Computed values

We ran RPA@r2SCAN on V6NiPt (Pm-3) and found that its E_f is -0.29 eV/atom.